Calculated properties

According to GGA-PBE, AgZn3SbO6 in R-3c, No. 167 has a hole mass (harmonic mean over directions) of 2.067 m_e. At the GGA-PBEsol level, ordered AlSe0.25S0.75 in Pm, No. 6 shows a hole mass (harmonic mean over directions) of 0.860 m_e. Measurements on TiO2 (anatase, I41/amd) find a hole mass of 0.8 m_e. According to optB88-vdW, TiO2-II in Pbcn has a hole mass (harmonic mean over directions) of 1.143 m_e. At the TPSS level, GeSn2N4 in P21/m, No. 11 (remark: doubtful) shows a hole mass (harmonic mean over directions) of 5.000 m_e. At the r²SCAN level, sodium platinum carbide (Na2PtC2) in P-3m1, No. 164 (remark: doubtful) shows a hole mass (harmonic mean over directions) of 0.510 m_e. At the DFT-LDA level, θ-Al2O3 in C2/m (+0.8% biaxial strain in the (001) plane) shows a hole mass (harmonic mean over directions) of 3.912 m_e. At the GFN1-xTB (tight binding) level, SnSi6C7 in R3m, No. 160 shows a hole mass (harmonic mean over directions) of 1.220 m_e. At the GGA-PBE level, rubidium lithium tantalum oxide (RbLiTa2O6) in Pmm2, No. 25 (uniaxial strain ∥ [100]: +1%) (remark: doubtful) shows a hole mass (harmonic mean over directions) of 1.757 m_e.